Calculated properties

Task: estimate the r2SCAN+SOC result for AuPd4In (P3m1).
Answer: density of states within about 0.2 eV of the Fermi energy 0.894 states/eV per atom

Task: estimate the PBEsol result for Al2Co2Si (P-3m1, #164) (+2% uniaxial strain along [0001]).
Answer: density of states within about 0.2 eV of the Fermi energy 0.607 states/eV per atom, E_strain 3.924 meV per atom and uniaxial stress (+ tensile, − compressive) 4.951 GPa